We ran r2SCAN meta-GGA on the (10-5) surface of yttrium cadmium gallium germanide (Y2CdGa3Ge) in P2_1/m, no. 11 and found that its work function is 3.97 eV.
When the (100) surface of Nb-W-Mo compound NbW3Mo2 in Imma, no. 74 is calculated with r2SCAN meta-GGA, the work function is 4.61 eV.
When the (130) surface of Hf-Pt-Ga-Sn compound Hf3Pt3GaSn2 in Imm2, no. 44 is calculated with r2SCAN meta-GGA, the work function is 4.31 eV.
We ran r2SCAN meta-GGA on the (11-22) surface of Ta2Co3Al in P63/mmc and found that its work function is 4.46 eV.
We ran GGA-PBEsol on the (11-20) surface of Cu2Ga in R3m and found that its work function is 4.74 eV.
When the (100) surface of Ru2Ir2Si3P in P2_1/c, no. 14 is calculated with r2SCAN meta-GGA, the work function is 4.79 eV.
We ran r2SCAN meta-GGA on the (201) surface of eta2-CuAl in C2/m, no. 12 and found that its work function is 4.43 eV.
When the (011) surface of Magnéli phase V8O15 is calculated with r2SCAN meta-GGA, the work function is 4.87 eV.
We ran r2SCAN meta-GGA on the (211) surface of Sc-Zr-Ru compound ScZrRu2 in Fm-3m, no. 225 and found that its work function is 3.56 eV.
When the (210) surface of Zr-W-Co compound ZrWCo4 in F-43m, no. 216 is calculated with r2SCAN meta-GGA, the work function is 4.14 eV.
When the (111) surface of inverse perovskite La3InO is calculated with r2SCAN meta-GGA, the work function is 3.15 eV.
We ran r2SCAN+rVV10 on the (112) surface of Ba-Bi compound Ba2Bi in I4/mmm, no. 139 and found that its work function is 2.48 eV.
We ran GGA-PBEsol on the (10-10) surface of Zr30BeIn4Bi18N in P31m, no. 157 and found that its work function is 4.06 eV.
We ran r2SCAN meta-GGA on the (210) surface of tantalum iridium boride (TaIrB) in Pnma, no. 62 and found that its work function is 4.66 eV.
We ran r2SCAN+rVV10 on the (21-30) surface of Mg3In4 in R-3 and found that its work function is 3.84 eV.
We ran r2SCAN meta-GGA on the (22-1) surface of LuThSi2 in C2/c and found that its work function is 3.52 eV.
When the (211) surface of zirconium arsenide (Zr3As) in P4_2/n, no. 86 is calculated with r2SCAN meta-GGA, the work function is 3.81 eV.
When the (21-30) surface of Nb3V2Ge3C in P6_3/mcm, no. 193 is calculated with r2SCAN+rVV10, the work function is 4.65 eV.
We ran r2SCAN meta-GGA on the (111) surface of Nb-Co-Ga compound Nb5CoGa2 in I4/mcm, no. 140 and found that its work function is 4.21 eV.
When the (0001) surface of Ge2Nb7N6 in P-6m2 is calculated with r2SCAN meta-GGA, the work function is 5.61 eV.
We ran r2SCAN meta-GGA on the (100) surface of V6WRu in I4/mmm and found that its work function is 4.77 eV.
We ran r2SCAN meta-GGA on the (331) surface of Fe-Ir-Al compound FeIrAl2 in Fm-3m, no. 225 and found that its work function is 4.57 eV.
When the (10-12) surface of Hf2NbC3 in P-3m1 is calculated with r2SCAN meta-GGA, the work function is 3.62 eV.
When the (100) surface of WNiPt in Pnma (no spin) is calculated with r2SCAN meta-GGA, the work function is 4.70 eV.
When the (20-3) surface of Sc3TeS in P2_1/m, no. 11 is calculated with r2SCAN meta-GGA, the work function is 3.13 eV.
We ran r2SCAN+rVV10 on the (131) surface of Rh-Pt compound RhPt2 in Cmcm, no. 63 and found that its work function is 5.54 eV.
When the (11-1) surface of Li-Ta-Os compound LiTa4Os5 in C2/m, no. 12 is calculated with r2SCAN meta-GGA, the work function is 4.17 eV.
We ran r2SCAN meta-GGA on the (331) surface of Pt-Cu-Be compound PtCuBe2 in Fm-3m, no. 225 and found that its work function is 4.74 eV.
We ran r2SCAN meta-GGA on the (011) surface of MnCo5Ga6 in Immm and found that its work function is 3.89 eV.
We ran r2SCAN meta-GGA on the (010) surface of CuAsTe in Pnma, no. 62 and found that its work function is 5.03 eV.
When the (100) surface of Mg-Ag compound Mg5Ag9 in Pmma, no. 51 is calculated with r2SCAN meta-GGA, the work function is 4.21 eV.
When the (103) surface of MnNi2CdSb2 in I-42d is calculated with r2SCAN meta-GGA, the work function is 4.40 eV.